First-principles data

Task: estimate the PBEsol ΔSCF on r2SCAN+rVV10 geometries result for a surface Ni atom (bonded to H and 4 Si, and to Si of the adsorbate; 0.1 Å above the adsorbate-free surface's top heavy atom) beside reacted SiH4 (split into SiH3 (on Ni and Si) and H (on Si)) on clean NiSi(010) surface (indexed in Pnma with b as the shortest axis) (coverage 0.89 per nm²) (remark: its lab check passed, but had no case like this; the thin slab distorts; the surface is metastable, as it has a lower form; other products may be lower).
Answer: core-level Ni 2p3/2 binding-energy shift (relative to the substrate's own line) -0.47 eV